LDA predicts that rutile TiO2 with 1 Ti replaced by Hf in a supercell of 8 formula units ((001) film at -2% biaxial strain, space group C2/m) (remark: not checked against measurements) has a strain energy relative to the stress-free cell of 30.5 meV per formula unit and a mean in-plane stress (positive if tensile) of -8.2 GPa.
r²SCAN-D4/SMD//B3LYP-D4 with no outer waters gives the aqueous conversion of [ZnBr(H2O)5]⁺ (octahedral, singlet) to [ZnBr(H2O)4]⁺ (trigonal bipyramidal, singlet) (balanced by liquid water) (remark: not checked against measurements) a standard Gibbs energy change at 25 °C of 0.1 kJ/mol.
r2SCAN predicts that amorphous Ta50C25N25 with one Ta atom replaced by Al (mean over sites) (remark: not checked against measurements; a learned potential made the glass; some hops end in hardly any well; only 2 sites gave a value; sites were chosen for an easy hop of the host's atom) has a barrier to hop into a neighbouring Ta vacancy of 0.16 eV and an activation energy of the vacancy hop relative to Ta's own (barrier difference less binding) of -1.57 eV.
ωB97X-D3(BJ) predicts that gaseous ZnEt2(PMe3)⁺ (doublet, cation of: diethyl(trimethylphosphine)zinc) has a zero-point energy of 6.621 eV.
RPBE on rescaled r²SCAN geometries predicts that a free-standing 0.42 nm diameter [100] nanowire of CoSi2 [Fm-3m] (6 atoms per repeat, as Co2Si4) (remark: this method missed its lab check on elements' work functions) has a work function of 4.28 eV.
r2SCAN gives an O atom (bonded to 4 Zn; 3.18 Å from the defect) at an O vacancy holding one H (charge +1; as H on metal; the missing O was bonded to 2 Ga and 1 Zn; nearest metals Zn at 1.9 Å, Ga at 1.9 Å, Ga at 1.9 Å, Ga at 3.2 Å and Ga at 3.4 Å) in amorphous phase of In-Ga-Zn-O with 1:1:4 cation stoichiometry (remark: such values missed their lab check; a learned potential made the glass) a quadrupole coupling C_Q of ¹⁷O of -2.89 MHz and a field-gradient asymmetry η of 0.39.
r2SCAN predicts that an O atom (bonded to 3 In and 1 Ga at 1.93 to 2.41 Å) in amorphous phase of In-Ga-Zn-O with 2:3:1 cation stoichiometry (defect-free, quenched sample 2) (remark: such values missed their lab check; a learned potential made the glass) has a quadrupole coupling C_Q of ¹⁷O of 1.37 MHz and a field-gradient asymmetry η of 0.45.
PBE0-D3(BJ)//ωB97X-D3(BJ) predicts that the product complex of the gas-phase silylation Ru(acac)2(CO)2 + Si2H6 → Ru(SiH3)(acac)(CO)2 + SiH3OC(CH3)(CHC(CH3)(O)) (singlet; acac: acetylacetonate) (remark: not checked against measurements) has an enthalpy at 298 K relative to the separated reactants of -65.8 kJ/mol.
rev-vdW-DF2 predicts that the band of the antisymmetric C-H stretch of CH3 bonded to Si (4 modes per cell) at the reacting site after the step O-H* + SiMe3Cl → O-SiMe2Cl* + CH4 on a-SiO2 (4.1 OH/nm²) (1.5 nm² cell) (remark: one small patch, and a learned potential made the glass; the product may have lower forms) has a mean length of the stretching bonds of 1.102 Å.
DD-r²SCAN predicts that a F-for-C substitution in 4H-SiC [P63mc] (on the quasi-cubic site of C, net spin 1 μB at charge +2 and 0 μB at charge +1) (remark: one charge is never the lowest (negative U)) has a transition level above valence band (+2/+1) of 1.18 eV and a transition level below conduction band (+2/+1) of 2.33 eV.
r²SCAN-D4//ωB97X-D3(BJ) predicts that the gas-phase dissociation CF3COF → CF2CFO + F (parent molecule: trifluoroacetyl fluoride) (remark: not checked against measurements) has a bond dissociation energy at 0 K of 4.72 eV.
transition-state theory on ωB97M-V//PBE0-D3(BJ) gives the gas-phase reaction AsH2(tBu) + H2O → AsH2(OH) + isobutane (remark: not checked against measurements; the barrier from the reactants' complex may be much higher) a log10 of the rate per molecule in s⁻¹ under 100 Pa of the co-reactant (200 °C) of -26.9, a log10 of the rate per molecule in s⁻¹ under 100 Pa of the co-reactant (300 °C) of -21.8 and a log10 of the rate per molecule in s⁻¹ under 100 Pa of the co-reactant (400 °C) of -18.1.
PBEsol (partly with r²SCAN force constants) + T-matrix and Boltzmann transport gives interstitial F in zinc-blende InAs [F-43m] (charge -1, no free-carrier scattering, 1e20 defects/cm³) (remark: the same calculation in r2SCAN missed its lab check on dopants that give free carriers; the defect's scattering is probably a little low; the host's gap nearly or wholly closes in this functional) a mean phonon-defect scattering rate from the force-constant change alone (0.5 THz) of 0.092 ns⁻¹, a mean phonon-defect scattering rate from the force-constant change alone (1 THz) of 3.9 ns⁻¹, a mean phonon-defect scattering rate from the force-constant change alone (1.5 THz) of 40 ns⁻¹ and a mean phonon-defect scattering rate from the force-constant change alone (2 THz) of 23 ns⁻¹.
r²SCAN-D4//ωB97X-D3(BJ) gives the gas-phase dissociation CH3I → CH2I + H (remark: not checked against measurements) a bond dissociation energy at 0 K of 4.07 eV.
CCSD(T)//ωB97X-D3(BJ) gives CFClI → CClI + F (gas phase) (remark: not checked against measurements) a bond dissociation energy at 0 K of 4.16 eV.
rev-vdW-DF2 gives the RhCl(CO)/Rh(111) adsorption system (remark: this method missed its lab check) a formation energy (against Rh(s), CH4(g), H2O(g), HCl(g) and H2(g)) of 0.42 eV.